Compound	Symmetry	Theory	Remark	Result
AgAuTe	C2/m	r2SCAN	doubtful: it relaxed to a cell whose proportions differ from the given one's by over 8%	calculated band gap E_g 0.00 eV
Cu₄SnGeTe₆	Cm	PET-MAD-S 1.6 (machine-learned potential)	-	mean atomic volume 27.8 Å^3/atom
RhNiCu₂	C2/m	PBEsol	-	lowest zone-center optical phonon frequency (negative if imaginary) 119.0 cm⁻¹
In₂SnSe₃	P2₁/m	PBEsol	-	E_form -0.37 eV atom⁻¹